Within BEEF-vdW on rescaled rev-vdW-DF2 geometries, N incorporated interstitially just under the mixed Si–Ti termination of Ti5Si3(0001) (nitrogen overlayer of 10.4 atoms/nm² (5 per cell), most loosely bound atom at its most stable interstitial site within a depth of 2.15 Å, others left adsorbed) (remark: the same calculation in rev-vdW-DF2 missed its lab check on pure metals; metastable, as a structure with one of the layer's atoms under the surface lies lower; reference state: metastable, as a structure with one of the layer's atoms under the surface lies lower) is found to have an energy with respect to surface-adsorbed N of -3.20 eV. subsurface N (interstitial) at stepped Ru(10-15) (nitrogen overlayer of 4.9 atoms/nm² (5 per cell), most loosely bound atom at its most stable interstitial site within a depth of 2.15 Å, others left adsorbed) was studied in r2SCAN+rVV10 on rescaled rev-vdW-DF2 geometries (remark: the same calculation in rev-vdW-DF2 missed its lab check on pure metals), where its energy with respect to surface-adsorbed N equals 1.29 eV. subsurface N (interstitial) at stepped Rh(211) (N adlayer at 9.9 at./nm² (7 at./cell), most weakly held atom buried at its energetically preferred site 2.15–4.3 Å down, rest of the layer still on the surface) was studied in BEEF-vdW on rescaled rev-vdW-DF2 geometries (remark: the same calculation in rev-vdW-DF2 missed its lab check on pure metals; metastable, as a structure with another adatom moved lies lower; reference state: metastable, as a structure with two adatoms bonded lies lower), where its energy with respect to surface-adsorbed N equals 0.47 eV. subsurface nitrogen occupying an interstitial position in Mo(111) (nitrogen overlayer of 9.7 atoms/nm² (5 per cell), most loosely bound atom at its most stable interstitial site within a depth of 2.15 Å, others left adsorbed) was studied in BEEF-vdW on rescaled rev-vdW-DF2 geometries (remark: the same calculation in rev-vdW-DF2 missed its lab check on pure metals; the layer reconstructs the surface, and other reconstructions may be lower; metastable, as a structure with one of the layer's atoms under the surface lies lower), where its energy with respect to surface-adsorbed N equals 1.03 eV. Within rev-vdW-DF2, N incorporated interstitially just under the mixed Al–Ir termination of IrAl(110) (nitrogen overlayer of 5.9 atoms/nm² (3 per cell), most loosely bound atom at its most stable interstitial site within a depth of 2.15 Å, others left adsorbed) (remark: this method missed its lab check on pure metals; the layer reconstructs the surface, and other reconstructions may be lower; reference state: metastable, as a structure with two adatoms bonded lies lower) is found to have an energy with respect to surface-adsorbed N of 1.09 eV. Within r2SCAN+rVV10 on rescaled rev-vdW-DF2 geometries, interstitial N in the subsurface region of the Al-terminated γ-TiAl (110) surface (indices of the four-atom cell, the most weakly bound atom of an adsorbed layer of 4.4 N atoms/nm² (3 per cell), with the others left on the surface, most stable site 2.15 to 5 Å deep) (remark: the same calculation in rev-vdW-DF2 missed its lab check on pure metals; the slab may have a lower magnetic state) is found to have an energy with respect to surface-adsorbed N of -1.12 eV.